[ωB97M-V//PBE0-D3(BJ)] gaseous Sn(NH2)2: ground-state spin multiplicity = 1
[r2SCAN+rVV10//rev-vdW-DF2] HCN_ads on tungsten (110) (remark: the same calculation in rev-vdW-DF2 missed its lab check): adsorption energy (negative if bound) = -4.06 eV, formation energy (against CH4(g), NH3(g) and H2(g)) = -0.47 eV
[r2SCAN+rVV10//rev-vdW-DF2] CCHCHCHC* + O* → CCHCHCC* + OH* on Rh(211) (remark: the same calculation in rev-vdW-DF2 missed its lab check; the slab's lower magnetic state isn't used): activation barrier from the separately adsorbed reactants = 1.56 eV
[DFT (r2SCAN)] amorphous phase of In-Ga-Zn-O with 4:1:1 cation stoichiometry, In atom (neighbours O at 2.13, 2.13, 2.14 and 2.14 Å; H at 1.83 Å; nearest metal Zn at 3.16 Å; 1.83 Å from the defect) at interstitial H (charge -1; as H on metal; nearest metals In at 1.8 Å, Zn at 2.1 Å, In at 2.6 Å, Zn at 2.8 Å and In at 3.0 Å) (remark: such values missed their lab check, which had only other elements; a learned potential made the glass; usually not the lowest form at this charge): quadrupole coupling C_Q of ¹¹⁵In = -211 MHz, field-gradient asymmetry η = 0.82
[DFT (r2SCAN)] cubic scandium trialuminide in Pm-3m, Al vacancy migration, matrix self-diffusion (remark: not checked against measurements; activation energies built on it missed their lab check): migration barrier (in all three dimensions) = 1.05 eV
[r2SCAN on r2SCAN+rVV10 geometries] 2H-MoS2 (space group P63/mmc) doped with 2.3×10²¹ cm⁻³ bromine occupying 6.25% of the sulfur sites, bulk layered material, ordered neutral dopants, lattice constants fixed at pristine r2SCAN+rVV10 values, SOC neglected (remark: not checked against measurements; its carriers are neither clearly free nor bound): shift on doping of the lowest level into which the conduction band edge splits = -0.438 eV, spectral weight of the lowest level into which the conduction band edge splits = 23 %, shift on doping of the second-lowest level into which the conduction band edge splits = -0.185 eV, spectral weight of the second-lowest level into which the conduction band edge splits = 30 %, shift on doping of the third-lowest level into which the conduction band edge splits = -0.067 eV, spectral weight of the third-lowest level into which the conduction band edge splits = 27 %
[HSE06+rVV10 on r2SCAN+rVV10 geometries] single Cr adatom on suspended graphene with a 555-777 divacancy (3 pentagons, 3 heptagons) (remark: the same calculation in r2SCAN+rVV10 missed its lab check): binding energy (at its deepest site, against the free atom, positive if bound) = 1.76 eV, energy relative to the free atom (at the transition state for passing through) = 2.29 eV, energy relative to an adatom on the pristine sheet (at its deepest site) = -1.50 eV, energy relative to an adatom on the pristine sheet (at the transition state for passing through) = 2.54 eV
[HSE06-D3(BJ)//r2SCAN+rVV10] OH-terminated Si(111) (one OH per top-layer Si), etch step (*Si)3Si(OH) + HCl(g) → (*Si)3SiCl + H2O(g) (HCl replacing OH), computational cell spanning 1.15 nm² in the surface plane (remark: not checked against measurements): reaction energy (from the separated reactants to the separated products) = -0.28 eV, reaction energy (from the separated reactants to the adsorbed products, before desorption) = -0.44 eV, desorption energy of the gaseous product = 0.16 eV